Computed values

Within rVV10, HfTaW4C4 [P2/m] (remark: doubtful: it includes the strain energy of another functional's geometry) is found to have an E_form of -0.24 eV atom⁻¹.
Within PET-OMAD-S (machine-learned potential), Ba2AgAu4As3 [P-4m2] is found to have a V/N of 22.7 Å3/atom.
Within HSE03, TiNi2Al3 [P-3m1] (keeping the CoNi2Al3 lattice) is found to have a calculated band gap Eg of 0.00 eV.
Within GGA-PBEsol, Rh5PtAu2Zn4 [I4/mmm] is found to have an E_form of -0.19 eV atom⁻¹.
K2BaMo2O8 [R-3m] (-2% uniaxial deformation along [1-100]) was studied in HSE06+BSE, where its binding energy of the lowest zero-momentum exciton equals 2.597 eV, its energy of the first bright exciton equals 3.744 eV and its n(589 nm) with excitonic effects equals 1.848.
Within HSE06, Ti2CoAl3 [R-3m] is found to have an elastic modulus C33 of 305.4 GPa, an elastic modulus C44 of 111.2 GPa, a polycrystalline Poisson's ratio ν (Hill average) of 0.221, a polycrystalline longitudinal elastic wave velocity vl of 7.868 km/s, a S-wave velocity of the polycrystalline material of 4.707 km/s and a Debye characteristic temperature from elastic data of 636.2 K.
Within HSE06, Y8Si5C [I-4] (under biaxial strain of +1.2% in the (001) plane) is found to have a calculated band gap Eg of 0.00 eV.
beta-MoB [Cmcm] was studied in vdW-DF3-opt2 (remark: without LO-TO splitting), where its maximum zone-center phonon frequency (no LO-TO splitting) equals 684 cm-1.
Al5P2As2Sb [R3m] (at 3 GPa) was studied in HSE06, where its V/N equals 22.3 Å3/atom.
Within r²SCAN+SOC, LiAg3ZrSe4 [P-43m] is found to have a V/N of 26.4 Å3/atom.
Within rVV10, MnFeS2 [P-4m2] (remark: doubtful) is found to have an E_form of -0.58 eV atom⁻¹.
CaPd5 [P6/mmm] was studied in PET-OMAD-S (machine-learned potential), where its bulk modulus equals 135 GPa.
ordered PtSe1.2Te0.8 [P3m1] was studied in r²SCAN+D3(BJ), where its E_form equals -0.42 eV atom⁻¹.
Experiment gives unstrained GaN (zincblende, F-43m) a band gap of 3.28 eV (0 K). zinc-blende gallium nitride (under biaxial strain of -1.6% in the (001) plane) was studied in SCAN, where its calculated minimum direct energy gap equals 2.276 eV.
AcAg2BSe3S [P1] was studied in GGA-PBEsol, where its V/N equals 21.4 Å3/atom.
Within mBJ, NaLi2MoF6 [R-3] is found to have a largest single-site spin moment (m_max) of 2.739 μB.
Within HSE06, HgBe2S2Te [P3m1] is found to have an E_form of -0.53 eV atom⁻¹.
Within r²SCAN, Ba2GaSbO6 [Fm-3m] is found to have a min. optical phonon freq. at Γ (imag. as negative) of 134.6 cm-1, an isotropic average of the lattice thermal conductivity tensor at 300 K of 6.995 W m-1 K-1 and an isotropic average of the lattice thermal conductivity tensor at 300 K in the absence of isotopic disorder of 7.035 W m-1 K-1.
WCo [P4/mmm] was studied in r²SCAN+rVV10, where its bulk resistivity × MFP, basal plane equals 7.131 10⁻¹⁶ Ω m² and its out-of-plane (c-axis) ρλ product equals 9.390 10⁻¹⁶ Ω m².
ordered Sn0.25Si0.75 [P-3m1] (keeping the GeSi3 lattice) was studied in LDA, where its density of states N(E) averaged over approximately EF ± 0.2 eV equals 0.110 states/eV per atom.
Cu2CdSiSTe2Se [Cm] (under +2.4% shear between [100] and [010]) was studied in r²SCAN, where its ΔE vs. the undeformed cell equals 0.693 meV per atom and its shear stress τ equals 0.383 GPa.
SrAu2ZnSn [I-4m2] was studied in r²SCAN+SOC, where its V/N equals 23.1 Å3/atom.
Within GGA-PBEsol, InAl2As2Bi [P3m1] is found to have an E_form of -0.15 eV atom⁻¹.
Within PET-OMAD-S (machine-learned potential), ordered PbS0.5Se0.5 [C2/m] (under biaxial strain of -3% in the (001) plane) (remark: without LO-TO splitting) is found to have a maximum zone-center phonon frequency (no LO-TO splitting) of 207 cm-1.